DFT results

1. silicon carbodiimide nitride (Si2CN4) [#41], Pd_{Si} center: DD-RSH-CAM distance from the Pd atom to its nearest neighbour, N (charge -4) 2.05 Å, displacement of the Pd atom from the lattice site (charge -4) 0.67 Å
2. ordered Ga0.125Al0.875N [#8], Pd_{Ga} center, ordered alloy: r²SCAN distance from the Pd atom to its nearest neighbour, N (charge +2) 1.99 Å, displacement of the Pd atom from the lattice site (charge +2) 0.11 Å, distance from the Pd atom to its nearest neighbour, N (charge +1) 2.02 Å, displacement of the Pd atom from the lattice site (charge +1) 0.07 Å, distance from the Pd atom to its nearest neighbour, N (charge 0) 2.09 Å, displacement of the Pd atom from the lattice site (charge 0) 0.01 Å